Computed values

Within HSE06 + SOC, n-type conduction in AgBiCl6Cs2 double perovskite is found to have a S (600 K, doping 1e+18 cm⁻³) of -650 μV K⁻¹, a S (600 K, doping 1e+19 cm⁻³) of -452 μV K⁻¹, a S (600 K, doping 1e+20 cm⁻³) of -260 μV K⁻¹ and a S (600 K, doping 1e+21 cm⁻³) of -83 μV K⁻¹.
Within r2SCAN, hexagonal N3YZn3 (P6_3/mmc) is found to have an average on-site force constant of Y of 223 N/m, an average on-site force constant of Zn of 138 N/m and an average on-site force constant of N of 192 N/m.
cubic perovskite BaNbO3 (at 600 K) was studied in r2SCAN (remark: metallic, and in good metals electrons carry most of the heat; by r2SCAN, their part is 74 W/(m K) at 300 K; the lattice part leaves out scattering by electrons, so may be too high), where its κph equals 5.6 W/m-K, its lattice contribution to thermal conductivity in the isotopically pure limit equals 5.6 W/m-K, its lattice thermal conductivity κL for 100 nm grains equals 4.3 W/m-K, its thermal diffusivity α (lattice only) equals 2.0 mm²/s, its volumetric heat capacity at constant volume equals 2.84 MJ/(m³ K) and its heat-capacity-weighted anharmonic phonon linewidth as a percentage of frequency equals 3.0.
Within r²SCAN + SOC, p-type transport in monoclinic AgCa2LaSe4 (P2/m) (remark: The undoped crystal's own electrons and holes change the coefficient by 10 μV/K or more up to 10¹⁸ per cm³ at 900 K, and the second set's often at heavier doping and lower temperature too. Those values hang on the gap, and on giving electrons and holes the same relaxation time. r2SCAN usually makes a gap too narrow. HSE06 gives these bands a gap of 1.75 eV) is found to have a peak relaxation-time-normalized power factor at 300 K of 23 ×10¹⁰ W/(m K² s), a peak relaxation-time-normalized power factor at 600 K of 42 ×10¹⁰ W/(m K² s) and a peak relaxation-time-normalized power factor at 900 K of 50 ×10¹⁰ W/(m K² s).
Within r²SCAN+rVV10, cubic Ag3NbTe4 (P-43m) (at 300 K) is found to have a cubic force at classical thermal amplitudes (% of harmonic) of 21, a percentage share of four-phonon interactions in the scattering of heat-conducting phonons of 29 and a percentage of lattice thermal conductivity from wave-like tunnelling of 2.
double perovskite La2NaO6Ta was studied in HSE06, where its ion-clamped dielectric constant equals 3.95, its optical refractive index equals 1.99, its Δn equals 0.058, its electronic zero-frequency reflectivity R(0) equals 0.109 and its electronic polarizability volume equals 16.4 Å³ per formula unit.
P-type transport in beta-O5V2 was studied in HSE06 + SOC, where its peak relaxation-time-normalized power factor at 300 K equals 14 ×10¹⁰ W/(m K² s), its peak relaxation-time-normalized power factor at 600 K equals 24 ×10¹⁰ W/(m K² s) and its peak relaxation-time-normalized power factor at 900 K equals 27 ×10¹⁰ W/(m K² s).
orthorhombic B5BaF3O7 (Cmc2_1) was studied in r2SCAN (remark: signs depend on the cell's orientation), where its second-order nonlinear coefficient d31 equals -1.15 pm/V, its second-order nonlinear coefficient d33 equals 0.95 pm/V and its second-order nonlinear coefficient d32 equals 0.42 pm/V.
In the lab, Ca2O12Si4Zr (phase not stated) shows a refractive index of 1.653 (at 589 nm, least principal value). monoclinic Ca2O12Si4Zr (P2_1/m) was studied in r2SCAN, where its ion-clamped dielectric constant equals 2.80, its lattice contribution to the static dielectric constant equals 6.97, its optical refractive index equals 1.67, its Δn equals 0.011, its electronic zero-frequency reflectivity R(0) equals 0.063 and its electronic polarizability volume equals 22.9 Å³ per formula unit.
Within r2SCAN, orthorhombic CaMg2MoN4 (Pmn2_1) (remark: signs depend on the cell's orientation) is found to have an electro-optical coefficient r13 of -1.28 pm/V, an electro-optical coefficient r51 of -1.02 pm/V, an electro-optical coefficient r33 of 0.69 pm/V, an electro-optical coefficient r23 of -0.63 pm/V and an electro-optical coefficient r42 of -0.54 pm/V.
rhombohedral CrI3 (R-3) (at 600 K) was studied in r²SCAN+U+rVV10, where its median phonon MFP for thermal transport equals 12 nm, its median group velocity of heat-carrying phonons equals 1.4 km/s and its median lifetime of heat-carrying phonons equals 7.4 ps.
MgHgSi2P4 (I-4) was studied in r2SCAN, where its u_rms,∥c(Mg, 298 K) equals 0.116 angstrom, its r.m.s. amplitude of thermal vibration of Mg transverse to the c-axis at T = 298 K equals 0.102 angstrom, its u_rms,∥c(Hg, 298 K) equals 0.129 angstrom, its r.m.s. amplitude of thermal vibration of Hg transverse to the c-axis at T = 298 K equals 0.116 angstrom, its u_rms,∥c(Si, 298 K) equals 0.082 angstrom and its r.m.s. amplitude of thermal vibration of Si transverse to the c-axis at T = 298 K equals 0.082 angstrom.